Simulation summary

Task: estimate the HSE06 hybrid DFT result for Ag2CdSiTe4 (space group I-4).
Answer: computed minimum direct energy gap 1.44 eV and computed energy gap including spin-orbit interaction 1.19 eV